* 6H-SiC (P63mc): r²SCAN ΔE relative to P3m1 -0.09 meV atom⁻¹